CHGNet 0.3.0 (machine-learned potential) run on Nb3ZrCN3 (space group #6) finished: atomic volume = 11.4 Å³ per atom